Q: What does r2SCAN give for an ordered alloy formed by replacing 1 out of every 4 Ga atoms with Al in AsGa [F-43m] (neutral Ga3AlAs4 cell of symmetry P-43m, in shear on (111) along [11-2], other stresses relaxed)?
A: The min. Ga-As distance at max. stress (neighbors defined at zero strain) is 2.44 Å, the maximum Ga–As bond length at peak stress (bonds as defined in the unstrained crystal) is 2.56 Å, the min. Al-As distance at max. stress (neighbors defined at zero strain) is 2.44 Å and the maximum Al–As bond length at peak stress (bonds as defined in the unstrained crystal) is 2.54 Å.